First-principles data

With DFT (r2SCAN), we obtain for orthorhombic SrCaPd (Pnma, no. 62) a B$_0$ of 34 GPa.